First-principles data

compound, space group, case, functional, remark, result
Fe5Pt6Ni, No. 65, "neutral v_Fe center (site 1 of 3), 36-atom host supercell", r2SCAN+rVV10, -, DOS near EF (about ±0.4 eV) 0.612 states/eV per atom; spin polarization near the Fermi level -53.27 %; net spin magnetisation per cell 55.54 Bohr magnetons; largest local spin magnetic moment μ_spin 3.480 Bohr magnetons
Sr4In2N, No. 141, "P_N center, on 1 of 4 sublattice sites", r²SCAN, -, DOS near EF (about ±0.4 eV) 0.465 states/eV per atom
Ag4Zn2Al, No. 65, "neutral Ag_i center, 28-atom host supercell", HSE, "doubtful: the cells may differ in a second way, such as a distortion that only some of them made, so their differences needn't come from the stated change", DOS near EF (about ±0.4 eV) 0.221 states/eV per atom
Ti2MoAlC2, No. 186, "neutral v_Al center, 48-atom host supercell", GGA-PBEsol, -, DOS near EF (about ±0.4 eV) 0.423 states/eV per atom
SnSTe, R3m, "Hf substituting for Sn (3-fold site), 1 in 8", GGA-PBEsol, -, DOS near EF (about ±0.4 eV) 0.409 states/eV per atom
In2CuMnS4, I-42m, "Al substituting for Mn, 1 in 4", vdW-DF-cx, -, DOS near EF (about ±0.4 eV) 0.352 states/eV per atom; spin polarization near the Fermi level -42.82 %; net spin magnetisation per cell 11.64 Bohr magnetons; largest local spin magnetic moment μ_spin 3.816 Bohr magnetons
Ca2MnGaO5, No. 8, "N_O center (next to 1 Ga), on 1 of 20 sublattice sites", LDA, -, DOS near EF (about ±0.4 eV) 0.085 states/eV per atom; spin polarization near the Fermi level 94.28 %; net spin magnetisation per cell 15 Bohr magnetons; largest local spin magnetic moment μ_spin 3.753 Bohr magnetons
Pd5Te, No. 65, "neutral O_i center, 36-atom host supercell", GGA-PBEsol, -, DOS near EF (about ±0.4 eV) 0.760 states/eV per atom
In3GaAl2N3AsP2, No. 1, -, HSE, -, DOS near EF (about ±0.4 eV) 0.093 states/eV per atom
Hf4CuGaC2, No. 187, "neutral v_Hf center (site 1 of 2), 32-atom host supercell", mBEEF, -, DOS near EF (about ±0.4 eV) 0.543 states/eV per atom
CaAuAgIn, No. 216, "neutral Ag_In center, 32-atom host supercell", HSE, -, DOS near EF (about ±0.4 eV) 0.315 states/eV per atom
Sr8Pd5Au, No. 82, "Ag_Pd center (site 1 of 2), 20% Ag substitution", r2SCAN+SOC, -, DOS near EF (about ±0.4 eV) 0.482 states/eV per atom
Pt2AuCu5, No. 139, "Pd_Cu center (next to 8 Cu and 4 Pt), on 1 of 20 sublattice sites", LDA, -, DOS near EF (about ±0.4 eV) 0.468 states/eV per atom
Ca2Zn4Ga3Al, No. 21, "In_Ga center (5-fold site), on 1 of 9 sublattice sites", r²SCAN, -, DOS near EF (about ±0.4 eV) 0.313 states/eV per atom
ZrNi2Sb, No. 194, "Al_Ni center, on 1 of 16 sublattice sites", r2SCAN+SOC, -, DOS near EF (about ±0.4 eV) 0.465 states/eV per atom
Pt2Ni3CuAl6, No. 38, -, BEEF-vdW, -, DOS near EF (about ±0.4 eV) 0.320 states/eV per atom
Pd2AgZn, No. 225, "neutral Pd_Ag center, 32-atom host supercell", HISS, -, DOS near EF (about ±0.4 eV) 0.165 states/eV per atom
PdCuAl2, No. 123, "neutral Cu_Pd center, 32-atom host supercell", WC, -, DOS near EF (about ±0.4 eV) 0.212 states/eV per atom
NbWS3Te, Pm, -, rVV10, -, DOS near EF (about ±0.4 eV) 0.511 states/eV per atom
ordered WGe0.8Si1.2, No. 107, "Mo_W center (next to 4 Ge and 6 Si), 10% Mo substitution", r²SCAN, -, DOS near EF (about ±0.4 eV) 0.150 states/eV per atom
Ti6C3N2, No. 12, "Cl_C center (site 1 of 2), on 1 of 9 sublattice sites", GGA-PBEsol, -, DOS near EF (about ±0.4 eV) 0.366 states/eV per atom
Ta2CN, No. 187, -, r²SCAN, -, DOS near EF (about ±0.4 eV) 0.496 states/eV per atom
TaNb2Mo2Si10, No. 69, -, r²SCAN, -, DOS near EF (about ±0.4 eV) 0.269 states/eV per atom
Sr2IrZn7, No. 115, "neutral v_Zn center (site 3 of 5), 30-atom host supercell", SG4, -, DOS near EF (about ±0.4 eV) 0.504 states/eV per atom